First-principles data

hydroxylated monoclinic HfO2(-111) surface (2.3 terminal OH/nm², 2.3 bridging OH/nm²), surface Hf atom (bonded to 6 O, and to N of the adsorbate; 1.8 Å below the adsorbate-free surface's top heavy atom) beside intact adsorbed SiH3(NMe2), adsorbed at an areal density of 0.76/nm²
functional: r2SCAN ΔSCF on r2SCAN+rVV10 geometries
remark: its lab check passed, but had no case like this; less sure for a transition metal in a compound
Hf 4f7/2 chemical shift referenced to the substrate's own Hf 4f7/2 line: 0.10 eV
initial-state contribution to the substrate-referenced hafnium 4f7/2 binding-energy shift: 0.07 eV
final-state component of the Hf 4f7/2 CLS (referenced to the substrate line): 0.03 eV

orthorhombic Hf0.5Zr0.5O2 sandwiched between two TiN(111) electrodes with 5.6 extra O/nm², O atom (bonded to 2 Hf at 2.10 to 2.29 Å and 3 Ti at 2.14 to 2.40 Å; 3.3 Å from the defect's centre; 1.5 Å outside the electrode's outer plane that the polarization points towards) at F on O's site (3.8 Å into the orthorhombic Hf0.5Zr0.5O2 from the electrode's outer plane that the polarization points towards) in a stack
functional: LAK ΔSCF on r2SCAN geometries
remark: atoms' shifts narrowly missed their lab check; one small model of the interface; the oxide has a head-to-head domain wall; the oxide's binding energies are probably too high
O 1s CEBE (zero at E_F, scale calibrated to one measured line): 532.01 eV

gas-phase abstraction Ti(N(CH3)2)2Cl2 + O → Ti(CH3NCH2)(N(CH3)2)Cl2 + OH
functional: PW6B95-D3(BJ)//ωB97X-D3(BJ)
remark: the same calculation in ωB97M-V missed its lab check on activation energies; the saddle lies below the separated products
ΔH‡(298 K) relative to separated reactants on the triplet surface: -200.6 kJ/mol

Ge dangling bond back-bonded to two Ge and one O near the SiO2/Ge(001) interface, 0.6 Å into the Ge from interface 1, total charge 0, reaction: Ge• + NH3 → Ge-NH2 + H
functional: HSE06 + transition-state theory with a kT/h prefactor
remark: one path at one site in one model; the bonds that change differ from those named; the released atom ends up bonded, not free; not checked against measurements
log10 k_r (s⁻¹, ZPE-corrected, T = 125 °C): 9.8
log10 k_r (s⁻¹, ZPE-corrected, T = 400 °C): 11.3

clean TiN(100) slab, C atom (in CH3; bonded to 3 H, and to Ti of the surface) of the adsorbed product of the step AlMe3 → AlMe2* + Me*, adsorbed at an areal density of 0.86/nm²
functional: RPBE ΔSCF on r2SCAN+rVV10 geometries
remark: its lab check passed, but had no case like this; the program warned about the relaxation's electronic state; the product may have lower forms
binding energy of the C 1s photoemission line (zero at the Fermi level, calibrated using one measured line): 283.06 eV

Si(110)–SiO2 interface, Si atom (bonded to 3 Si at 2.33 to 2.36 Å; 2.2 Å from the defect's centre; 2.9 Å into the Si from the interface) at a Si vacancy (charge -1; spin moment 1 μB; 2.9 Å into the Si from the interface) in a stack
functional: HSE06
remark: one small model of the interface
silicon partial atomic charge (IAO scheme, ground state): -0.22 e

Ge (germanium), substitutional Mo, at the measured lattice, charge 0, spin 1, about Td symmetry, nucleus: Ge with 4 Ge at 2.45 Å, 4.03 Å from the atom with the most spin, mean of 12 alike
functional: DD-PBE0 on HSE06 geometries
integrated spin magnetization in the atom's Voronoi volume: 0.013 electrons

decomposition of adsorbed Ni(cyclo[CCHCHCHCH])(NO) to adsorbed Ni(NO) and adsorbed cyclo[CCHCHCHCH] on the aluminum-terminated (10-11) surface of Ni2Al3
functional: harmonic transition-state theory on r2SCAN+rVV10//rev-vdW-DF2
remark: the same calculation in rev-vdW-DF2 missed its lab check on barriers; the surface itself rearranges; a lower path, on which other bonds change too, may exist; DFT didn't follow the whole path
log10(k_1/s⁻¹), forward step, T = 200 °C: -4.7
log10(k_1/s⁻¹), forward step, T = 300 °C: -1.6
log10(k_1/s⁻¹), forward step, T = 400 °C: 0.7

galena (lead sulfide) (Fm-3m, No. 225), Si interstitial
functional: DD-RSH-CAM
remark: a lower state may be missing; spin-orbit coupling matters here, and is left out; this method missed its lab check
charge-state transition level (2+/4+) referenced to the VBM: 0.48 eV
charge-state transition level (2+/4+) under the CBM: 0.11 eV

FeAl (Pm-3m), in shear on (112) along [-1-11], other stresses relaxed
functional: r²SCAN
remark: a lower, probably false magnetic state was set aside; run without spin, though a magnetic state lies lower at the highest stress
length of the most stretched Fe–Fe bond at 0% shear strain: 2.840 angstrom
length of the most stretched Fe–Fe bond at 1.4% shear strain: 2.863 angstrom
length of the most stretched Fe–Fe bond at 3.5% shear strain: 2.898 angstrom
length of the most stretched Fe–Fe bond at 7% shear strain: 2.959 angstrom

ZnTe (F-43m) with P replacing 1.56% of the Te atoms (2.8×10²⁰ cm⁻³), regular array of uncharged dopant atoms, r2SCAN+rVV10-optimized cell of the undoped host, spin-orbit effects omitted
functional: r²SCAN
remark: the same calculation in HSE06 missed its lab check
Burstein–Moss shift of the undoped host at the same hole concentration in the rigid-band approximation: 0.198 eV
optical effective mass m*_opt (undoped host, rigid bands, same hole concentration): 0.509 m_e
unscreened ħω_p (undoped host, rigid bands, same hole concentration): 0.868 eV

NbSi2 (P6222), Cu migration by the vacancy mechanism, on Nb's site, paired with a vacancy of Nb
functional: PBEsol on r2SCAN geometries
remark: not checked against measurements
solute–vacancy binding energy (positive = attractive): 0.10 eV